Calculations on In5Sb4As (R3m) with SevenNet-l3i5 (machine-learned potential) yield an elastic tensor component C44 of 11.82 GPa.
With DFT (PBE), we obtain for B2 ScAg (Pm-3m) an elastic tensor component C44 of 44.41 GPa, a Poisson's ratio (Hill) of 0.318, a longitudinal wave velocity of the polycrystalline aggregate of 4.492 km/s, a transverse sound velocity v_t of the polycrystalline aggregate of 2.320 km/s and an elastic Debye temperature θ_D of 283.5 K.
With Stillinger-Weber (force field), we obtain for Zn6Se5Te (P3m1) an elastic tensor component C44 of 24.34 GPa, a Poisson's ratio (Hill) of 0.314, a longitudinal wave velocity of the polycrystalline aggregate of 4.644 km/s, a transverse sound velocity v_t of the polycrystalline aggregate of 2.417 km/s and an elastic Debye temperature θ_D of 279.8 K.
With MACE-MPA-0 (machine-learned potential), we obtain for SnCdCu₂O₄ (P-3m1) an elastic tensor component C44 of 11.66 GPa, a Poisson's ratio (Hill) of 0.384, a longitudinal wave velocity of the polycrystalline aggregate of 4.761 km/s, a transverse sound velocity v_t of the polycrystalline aggregate of 2.070 km/s and an elastic Debye temperature θ_D of 282.3 K.